At the r²SCAN level, trigonal BaCdS₂ [P3m1] shows a formation energy per atom of -1.47 eV/atom.